Computed values

crystal  case  method  remark  result
neutral N atom interacting with a neutral Ir atom in vacuum  lowest electronic state found, relative to the separate atoms  scalar-relativistic r2SCAN  not checked against measurements  potential energy of interaction with the atoms 0.2 Å apart 8447.0 eV; potential energy of interaction with the atoms 0.25 Å apart 5191.3 eV; potential energy of interaction with the atoms 0.3 Å apart 3380.9 eV; potential energy of interaction with the atoms 0.35 Å apart 2264.7 eV; potential energy of interaction with the atoms 0.4 Å apart 1564.0 eV; potential energy of interaction with the atoms 0.45 Å apart 1113.3 eV
an isolated pair of neutral Li and In atoms  lowest electronic state found, relative to the separate atoms  scalar-relativistic CCSD(T)  not checked against measurements  potential energy of interaction with the atoms 0.35 Å apart 862.9 eV; potential energy of interaction with the atoms 0.4 Å apart 609.2 eV; potential energy of interaction with the atoms 0.45 Å apart 443.7 eV; potential energy of interaction with the atoms 0.5 Å apart 332.8 eV; potential energy of interaction with the atoms 0.6 Å apart 200.4 eV; potential energy of interaction with the atoms 0.7 Å apart 125.8 eV
neutral Co atom interacting with a neutral Ni atom in vacuum  lowest electronic state found, relative to the separate atoms  scalar-relativistic r2SCAN  not checked against measurements; r2SCAN's free Co atom has a configuration that isn't the lowest in CCSD(T)  potential energy of interaction with the atoms 1.4 Å apart 7.138 eV; potential energy of interaction with the atoms 1.5 Å apart 3.384 eV; potential energy of interaction with the atoms 1.6 Å apart 1.044 eV; potential energy of interaction with the atoms 1.8 Å apart -1.303 eV; potential energy of interaction with the atoms 2 Å apart -1.948 eV
neutral Cd atom interacting with a neutral Bi atom in vacuum  lowest electronic state found, relative to the separate atoms  scalar-relativistic Hartree-Fock  not checked against measurements  potential energy of interaction with the atoms 0.9 Å apart 552.2 eV; potential energy of interaction with the atoms 1 Å apart 355.7 eV; potential energy of interaction with the atoms 1.1 Å apart 231.4 eV
neutral As atom interacting with a neutral In atom in vacuum  lowest electronic state found, relative to the separate atoms  scalar-relativistic CCSD(T)  not checked against measurements  potential energy of interaction with the atoms 2.2 Å apart -0.772 eV; potential energy of interaction with the atoms 2.4 Å apart -1.344 eV
neutral Sb atom interacting with a neutral Os atom in vacuum  lowest electronic state found, relative to the separate atoms  scalar-relativistic ωB97M-V  not checked against measurements  potential energy of interaction with the atoms 0.9 Å apart 480.2 eV; potential energy of interaction with the atoms 1 Å apart 304.7 eV
neutral Ar atom interacting with a neutral In atom in vacuum  lowest electronic state found, relative to the separate atoms  scalar-relativistic ωB97M-V  not checked against measurements  potential energy of interaction with the atoms 0.6 Å apart 940.2 eV; potential energy of interaction with the atoms 0.7 Å apart 556.7 eV; potential energy of interaction with the atoms 0.8 Å apart 337.1 eV; potential energy of interaction with the atoms 0.9 Å apart 214.0 eV; potential energy of interaction with the atoms 1 Å apart 141.8 eV; potential energy of interaction with the atoms 1.1 Å apart 96.79 eV
neutral Kr atom interacting with a neutral Pd atom in vacuum  lowest electronic state found, relative to the separate atoms  scalar-relativistic PBE0  not checked against measurements  potential energy of interaction with the atoms 0.3 Å apart 10025.5 eV; potential energy of interaction with the atoms 0.35 Å apart 6763.8 eV; potential energy of interaction with the atoms 0.4 Å apart 4800.9 eV; potential energy of interaction with the atoms 0.45 Å apart 3394.0 eV; potential energy of interaction with the atoms 0.5 Å apart 2427.6 eV; potential energy of interaction with the atoms 0.6 Å apart 1349.8 eV
neutral Pd atom interacting with a neutral I atom in vacuum  lowest electronic state found, relative to the separate atoms  scalar-relativistic Hartree-Fock  not checked against measurements  potential energy of interaction with the atoms 0.8 Å apart 687.9 eV; potential energy of interaction with the atoms 0.9 Å apart 437.6 eV; potential energy of interaction with the atoms 1 Å apart 282.6 eV; potential energy of interaction with the atoms 1.1 Å apart 180.5 eV; potential energy of interaction with the atoms 1.2 Å apart 115.1 eV; potential energy of interaction with the atoms 1.3 Å apart 73.83 eV
neutral Sc atom interacting with a neutral Ti atom in vacuum  lowest electronic state found, relative to the separate atoms  scalar-relativistic r2SCAN  not checked against measurements; r2SCAN's free Ti atom has a configuration that isn't the lowest in CCSD(T)  potential energy of interaction with the atoms 0.8 Å apart 177.6 eV; potential energy of interaction with the atoms 0.9 Å apart 111.6 eV; potential energy of interaction with the atoms 1 Å apart 71.39 eV; potential energy of interaction with the atoms 1.1 Å apart 45.12 eV; potential energy of interaction with the atoms 1.2 Å apart 28.31 eV; potential energy of interaction with the atoms 1.3 Å apart 17.17 eV
neutral Mg atom interacting with a neutral Ba atom in vacuum  lowest electronic state found, relative to the separate atoms  scalar-relativistic PBE0  not checked against measurements  potential energy of interaction with the atoms 0.2 Å apart 11528.2 eV; potential energy of interaction with the atoms 0.25 Å apart 7119.1 eV; potential energy of interaction with the atoms 0.3 Å apart 4739.8 eV; potential energy of interaction with the atoms 0.35 Å apart 3271.6 eV; potential energy of interaction with the atoms 0.4 Å apart 2302.6 eV; potential energy of interaction with the atoms 0.45 Å apart 1667.0 eV
neutral Li atom interacting with a neutral Cl atom in vacuum  lowest electronic state found, relative to the separate atoms  scalar-relativistic CCSD(T)  not checked against measurements  potential energy of interaction with the atoms 0.4 Å apart 306.5 eV; potential energy of interaction with the atoms 0.45 Å apart 224.1 eV; potential energy of interaction with the atoms 0.5 Å apart 166.5 eV; potential energy of interaction with the atoms 0.6 Å apart 97.08 eV; potential energy of interaction with the atoms 0.7 Å apart 61.33 eV; potential energy of interaction with the atoms 0.8 Å apart 41.68 eV
neutral Al atom interacting with a neutral Co atom in vacuum  lowest electronic state found, relative to the separate atoms  scalar-relativistic Hartree-Fock  not checked against measurements  potential energy of interaction with the atoms 0.45 Å apart 956.9 eV; potential energy of interaction with the atoms 0.5 Å apart 707.1 eV; potential energy of interaction with the atoms 0.6 Å apart 409.6 eV; potential energy of interaction with the atoms 0.7 Å apart 250.9 eV; potential energy of interaction with the atoms 0.8 Å apart 153.4 eV; potential energy of interaction with the atoms 0.9 Å apart 93.40 eV
an isolated pair of neutral H and Ne atoms  lowest electronic state found, relative to the separate atoms  scalar-relativistic MP2  not checked against measurements  potential energy of interaction with the atoms 0.25 Å apart 168.5 eV; potential energy of interaction with the atoms 0.3 Å apart 109.6 eV; potential energy of interaction with the atoms 0.35 Å apart 73.31 eV; potential energy of interaction with the atoms 0.4 Å apart 50.20 eV; potential energy of interaction with the atoms 0.45 Å apart 35.16 eV; potential energy of interaction with the atoms 0.5 Å apart 25.22 eV
neutral Cu atom interacting with a neutral Lu atom in vacuum  lowest electronic state found, relative to the separate atoms  scalar-relativistic PBE0  not checked against measurements  potential energy of interaction with the atoms 0.35 Å apart 7354.1 eV; potential energy of interaction with the atoms 0.4 Å apart 4938.1 eV; potential energy of interaction with the atoms 0.45 Å apart 3429.0 eV; potential energy of interaction with the atoms 0.5 Å apart 2449.3 eV; potential energy of interaction with the atoms 0.6 Å apart 1311.6 eV; potential energy of interaction with the atoms 0.7 Å apart 711.1 eV
neutral V atom interacting with a neutral Ta atom in vacuum  lowest electronic state found, relative to the separate atoms  scalar-relativistic PBE0  not checked against measurements  potential energy of interaction with the atoms 0.3 Å apart 9350.3 eV; potential energy of interaction with the atoms 0.35 Å apart 6224.6 eV; potential energy of interaction with the atoms 0.4 Å apart 4234.4 eV; potential energy of interaction with the atoms 0.45 Å apart 2943.2 eV; potential energy of interaction with the atoms 0.5 Å apart 2099.0 eV; potential energy of interaction with the atoms 0.6 Å apart 1136.5 eV
neutral Cl atom interacting with a neutral V atom in vacuum  lowest electronic state found, relative to the separate atoms  scalar-relativistic Hartree-Fock  not checked against measurements  potential energy of interaction with the atoms 0.5 Å apart 839.7 eV; potential energy of interaction with the atoms 0.6 Å apart 501.3 eV; potential energy of interaction with the atoms 0.7 Å apart 310.7 eV; potential energy of interaction with the atoms 0.8 Å apart 188.6 eV; potential energy of interaction with the atoms 0.9 Å apart 116.8 eV; potential energy of interaction with the atoms 1 Å apart 75.06 eV
neutral Mo atom interacting with a neutral Xe atom in vacuum  lowest electronic state found, relative to the separate atoms  scalar-relativistic LDA  not checked against measurements  potential energy of interaction with the atoms 2.4 Å apart 1.037 eV; potential energy of interaction with the atoms 2.6 Å apart 0.329 eV; potential energy of interaction with the atoms 2.8 Å apart 0.024 eV; potential energy of interaction with the atoms 3 Å apart -0.098 eV; potential energy of interaction with the atoms 3.25 Å apart -0.140 eV; potential energy of interaction with the atoms 3.5 Å apart -0.135 eV
neutral Li atom interacting with a neutral Rh atom in vacuum  lowest electronic state found, relative to the separate atoms  scalar-relativistic CCSD(T)  not checked against measurements  potential energy of interaction with the atoms 0.35 Å apart 807.4 eV; potential energy of interaction with the atoms 0.4 Å apart 565.5 eV; potential energy of interaction with the atoms 0.45 Å apart 404.0 eV; potential energy of interaction with the atoms 0.5 Å apart 294.7 eV; potential energy of interaction with the atoms 0.6 Å apart 165.8 eV; potential energy of interaction with the atoms 0.7 Å apart 98.19 eV
neutral O atom interacting with a neutral In atom in vacuum  lowest electronic state found, relative to the separate atoms  scalar-relativistic CCSD(T)  not checked against measurements  potential energy of interaction with the atoms 1.8 Å apart -3.329 eV
neutral N atom interacting with a neutral Au atom in vacuum  lowest electronic state found, relative to the separate atoms  scalar-relativistic CCSD(T)  not checked against measurements  potential energy of interaction with the atoms 1.1 Å apart 31.27 eV; potential energy of interaction with the atoms 1.2 Å apart 17.69 eV; potential energy of interaction with the atoms 1.3 Å apart 9.348 eV; potential energy of interaction with the atoms 1.4 Å apart 4.307 eV; potential energy of interaction with the atoms 1.5 Å apart 1.352 eV; potential energy of interaction with the atoms 1.6 Å apart -0.298 eV
neutral Ar atom interacting with a neutral Hf atom in vacuum  lowest electronic state found, relative to the separate atoms  scalar-relativistic LDA  not checked against measurements  potential energy of interaction with the atoms 0.3 Å apart 7521.0 eV; potential energy of interaction with the atoms 0.35 Å apart 5015.3 eV; potential energy of interaction with the atoms 0.4 Å apart 3462.9 eV; potential energy of interaction with the atoms 0.45 Å apart 2430.4 eV; potential energy of interaction with the atoms 0.5 Å apart 1735.2 eV; potential energy of interaction with the atoms 0.6 Å apart 946.7 eV
neutral C atom interacting with a neutral Nb atom in vacuum  lowest electronic state found, relative to the separate atoms  scalar-relativistic Hartree-Fock  not checked against measurements  potential energy of interaction with the atoms 0.125 Å apart 11351.2 eV; potential energy of interaction with the atoms 0.15 Å apart 8196.3 eV; potential energy of interaction with the atoms 0.2 Å apart 4800.5 eV; potential energy of interaction with the atoms 0.25 Å apart 3113.1 eV; potential energy of interaction with the atoms 0.3 Å apart 2073.4 eV; potential energy of interaction with the atoms 0.35 Å apart 1416.6 eV
neutral S atom interacting with a neutral Br atom in vacuum  lowest electronic state found, relative to the separate atoms  scalar-relativistic r2SCAN  not checked against measurements  potential energy of interaction with the atoms 0.5 Å apart 1122.9 eV; potential energy of interaction with the atoms 0.6 Å apart 623.2 eV; potential energy of interaction with the atoms 0.7 Å apart 372.8 eV; potential energy of interaction with the atoms 0.8 Å apart 238.9 eV; potential energy of interaction with the atoms 0.9 Å apart 158.6 eV; potential energy of interaction with the atoms 1 Å apart 105.5 eV
neutral Ti atom interacting with a neutral In atom in vacuum  lowest electronic state found, relative to the separate atoms  scalar-relativistic r2SCAN  not checked against measurements  potential energy of interaction with the atoms 0.25 Å apart 11020.6 eV; potential energy of interaction with the atoms 0.3 Å apart 7165.8 eV; potential energy of interaction with the atoms 0.35 Å apart 4824.2 eV; potential energy of interaction with the atoms 0.4 Å apart 3378.3 eV; potential energy of interaction with the atoms 0.45 Å apart 2442.2 eV; potential energy of interaction with the atoms 0.5 Å apart 1816.4 eV
neutral Zr atom interacting with a neutral Ta atom in vacuum  lowest electronic state found, relative to the separate atoms  scalar-relativistic Hartree-Fock  not checked against measurements; lacks spin-orbit coupling, which matters here  potential energy of interaction with the atoms 1.1 Å apart 140.1 eV; potential energy of interaction with the atoms 1.2 Å apart 88.92 eV; potential energy of interaction with the atoms 1.3 Å apart 56.33 eV; potential energy of interaction with the atoms 1.4 Å apart 35.57 eV; potential energy of interaction with the atoms 1.5 Å apart 22.26 eV; potential energy of interaction with the atoms 1.6 Å apart 13.48 eV
neutral Fe atom interacting with a neutral Au atom in vacuum  lowest electronic state found, relative to the separate atoms  scalar-relativistic Hartree-Fock  not checked against measurements  potential energy of interaction with the atoms 1.4 Å apart 31.69 eV; potential energy of interaction with the atoms 1.5 Å apart 20.59 eV; potential energy of interaction with the atoms 1.6 Å apart 13.22 eV; potential energy of interaction with the atoms 1.8 Å apart 5.013 eV; potential energy of interaction with the atoms 2 Å apart 1.333 eV; potential energy of interaction with the atoms 2.2 Å apart -0.258 eV
neutral Kr atom interacting with a neutral Pb atom in vacuum  lowest electronic state found, relative to the separate atoms  scalar-relativistic ωB97M-V  not checked against measurements; lacks spin-orbit coupling, which matters here  potential energy of interaction with the atoms 3 Å apart 0.018 eV; potential energy of interaction with the atoms 3.25 Å apart -0.059 eV
neutral Ar atom interacting with a neutral Nb atom in vacuum  lowest electronic state found, relative to the separate atoms  scalar-relativistic CCSD(T)  not checked against measurements  potential energy of interaction with the atoms 1.4 Å apart 27.21 eV; potential energy of interaction with the atoms 1.5 Å apart 18.70 eV; potential energy of interaction with the atoms 1.6 Å apart 12.83 eV; potential energy of interaction with the atoms 1.8 Å apart 5.854 eV; potential energy of interaction with the atoms 2 Å apart 2.425 eV; potential energy of interaction with the atoms 2.2 Å apart 0.909 eV
neutral Ti atom interacting with a neutral Bi atom in vacuum  lowest electronic state found, relative to the separate atoms  scalar-relativistic LDA  not checked against measurements  potential energy of interaction with the atoms 0.7 Å apart 775.8 eV; potential energy of interaction with the atoms 0.8 Å apart 469.5 eV; potential energy of interaction with the atoms 0.9 Å apart 298.0 eV; potential energy of interaction with the atoms 1 Å apart 195.3 eV
an isolated pair of neutral Ne and La atoms  lowest electronic state found, relative to the separate atoms  scalar-relativistic MP2  not checked against measurements  potential energy of interaction with the atoms 2 Å apart 2.210 eV; potential energy of interaction with the atoms 2.2 Å apart 1.153 eV; potential energy of interaction with the atoms 2.4 Å apart 0.648 eV; potential energy of interaction with the atoms 2.6 Å apart 0.428 eV; potential energy of interaction with the atoms 2.8 Å apart 0.321 eV; potential energy of interaction with the atoms 3 Å apart 0.259 eV
neutral Cu atom interacting with a neutral Hg atom in vacuum  lowest electronic state found, relative to the separate atoms  scalar-relativistic ωB97M-V  not checked against measurements  potential energy of interaction with the atoms 2.4 Å apart -0.286 eV